Calculated properties

* tetragonal CoK5O2Se (P4/mmm, #123): r2SCAN+rVV10 largest atomic magnetic moment 1.68 μB, magnetization 0.00 T, lowest energy among non-FM spin configurations, referenced to FM -5 meV per magnetic atom